First-principles data

DFT-PBEsol gives the point defect Ir_Co in Heusler Co₂GaV (12.5% Ir doping) a spin polarisation in the vicinity of the Fermi level of 40.33 %, a net spin magnetisation per cell of 7.962 μ_B and a maximum local spin moment of 1.053 μ_B.
GAM gives the (0001) surface of MnPt3 in P63/mmc (11.2 Å film) (remark: doubtful) a spin polarisation in the vicinity of the Fermi level of 4.14 %.
TM predicts that a neutral vanadium-on-scandium antisite in F₆ScV in Fm3̄m, No. 225 (32-atom supercell) has a spin polarisation in the vicinity of the Fermi level of 100 %, a net spin magnetisation per cell of 10 μ_B and a maximum local spin moment of 2.029 μ_B.
DFT-PBEsol predicts that MnRbSe₂ (100) in I4̄m2, No. 119 (5.9 Å slab) has a spin polarisation in the vicinity of the Fermi level of 11.77 % and a maximum local spin moment of 4.028 μ_B.
rVV10 predicts that GeTiTe3 in R-3 (remark: doubtful) has a spin polarisation in the vicinity of the Fermi level of 38.47 %.
DFT-HSE06 predicts that Mn₄NbZr in P3̄m1, No. 164 has a spin polarisation in the vicinity of the Fermi level of -11.79 % and a maximum local spin moment of 4.020 μ_B.
DFT-PBEsol gives a (10-10) film of Hf2Ni4ZnGa (about 10 Å thick, with Co for the outermost Ni) a spin polarisation in the vicinity of the Fermi level of -21.29 % and a maximum local spin moment of 0.700 μ_B.
DFT-r2SCAN gives the point defect N_O in Ag₂NiO₂ in R3̄m, No. 166 (7.14% N doping) (remark: doubtful) a spin polarisation in the vicinity of the Fermi level of 75.12 % and a net spin magnetisation per cell of 4.856 μ_B.
optPBE-vdW predicts that Au₃Mn (0001) in P6₃/mmc, No. 194 (11.7 Å slab) (remark: not the ground state; doubtful) has a spin polarisation in the vicinity of the Fermi level of -39.43 %.
MS0 gives the neutral point defect Oᵢ in CuF₆Fr₂ in Fm3̄m, No. 225 (36-atom supercell) a spin polarisation in the vicinity of the Fermi level of 99.96 %, a net spin magnetisation per cell of 2 μ_B and a maximum local spin moment of 1.837 μ_B.
DFT-PBEsol predicts that Co₃Nb₂Sn (101̄0) in P6₃/mmc, No. 194 (4.3 Å slab) (remark: doubtful) has a spin polarisation in the vicinity of the Fermi level of -10.84 %.
r2SCAN+D3(BJ)-ATM gives the neutral point defect Vac_Hf in HfMoO₄ in Cmmm, No. 65 (24-atom supercell) a spin polarisation in the vicinity of the Fermi level of 97.13 %, a net spin magnetisation per cell of 4 μ_B and a maximum local spin moment of 0.698 μ_B.
DFT-HSE06 gives a neutral O vacancy (next to 2 Hf) in Ba3Hf2VO9 in P-3m1 (30-atom cell) a spin polarisation in the vicinity of the Fermi level of 95.63 %, a net spin magnetisation per cell of 4 μ_B and a maximum local spin moment of 1.559 μ_B.
DFT-r2SCAN gives the point defect In_Mo in F₆MgMo in R3̄, No. 148 (substituted fraction x = 1/4) a spin polarisation in the vicinity of the Fermi level of 100 %, a net spin magnetisation per cell of 5 μ_B and a maximum local spin moment of 1.441 μ_B.
DFT-r2SCAN gives rhombohedral samarium oxyfluoride (0001) (6.4 Å slab) a spin polarisation in the vicinity of the Fermi level of 100 % and a maximum local spin moment of 4.965 μ_B.
DFT-PBEsol gives the neutral point defect Vac_Co in CoNi₂Y₃ in P4/mmm, No. 123 (24-atom supercell) (remark: doubtful) a spin polarisation in the vicinity of the Fermi level of -1.79 %, a net spin magnetisation per cell of 0.706 μ_B and a maximum local spin moment of 0.620 μ_B.